amorphous InGaZnO4, Ga atom (bonded to 4 O; 2.90 Å from the defect) at interstitial H (charge -1; as H on metal; nearest metals Ga at 1.7 Å, Zn at 1.8 Å, Ga at 2.9 Å, Zn at 2.9 Å and Ga at 3.2 Å) by r2SCAN meta-GGA (remark: such values missed their lab check; a learned potential made the glass; usually not the lowest form at this charge; the sign means little, as η is near 1) -> ⁷¹Ga quadrupolar coupling constant C_Q 14.4 MHz, η (EFG) 0.99
amorphous Ga2O3, Ga atom (bonded to 4 O; 2.68 Å from the defect) at an O vacancy holding two H (charge 0; as two H on metals; the missing O was bonded to 3 Ga; nearest metals Ga at 1.6 Å, Ga at 1.8 Å, Ga at 2.7 Å, Ga at 2.8 Å and Ga at 3.4 Å) by HSE06 on r2SCAN geometries (remark: such values missed their lab check; a learned potential made the glass; the sign means little, as η is near 1) -> ⁷¹Ga quadrupolar coupling constant C_Q 5.8 MHz
amorphous In-Ga-Zn oxide (In:Ga:Zn = 1:3:2), Ga atom (bonded to 4 O at 1.84 to 1.86 Å), defect-free, quenched sample 4 by LAK on r2SCAN geometries (remark: such values missed their lab check; a learned potential made the glass) -> ⁷¹Ga quadrupolar coupling constant C_Q 7.2 MHz
a-In–Ga–Zn–O with cation ratio In:Ga:Zn = 1:2:1, Ga atom (bonded to 5 O at 1.85 to 2.10 Å), defect-free quenched configuration #2 by r2SCAN meta-GGA (remark: such values missed their lab check; a learned potential made the glass) -> ⁷¹Ga quadrupolar coupling constant C_Q -21.4 MHz, η (EFG) 0.80
amorphous ternary oxide containing indium and gallium in a mole ratio of 1 to 5, Ga atom (bonded to 4 O at 1.80 to 1.89 Å), defect-free quenched configuration #1 by LAK on r2SCAN geometries (remark: such values missed their lab check; a learned potential made the glass) -> ⁷¹Ga quadrupolar coupling constant C_Q 20.4 MHz
amorphous Ga-Zn oxide (Ga:Zn = 1:1), Ga atom (bonded to 4 O; to 5 O without the defect; 3.98 Å from the defect) at interstitial H (charge -1; as H on metal; nearest metals Zn at 1.7 Å, Zn at 1.9 Å, Zn at 2.3 Å, Zn at 2.8 Å and Zn at 3.0 Å) by HSE06 on r2SCAN geometries (remark: such values missed their lab check; a learned potential made the glass; usually not the lowest form at this charge; includes a lasting rearrangement of the glass) -> ⁷¹Ga quadrupolar coupling constant C_Q -25.0 MHz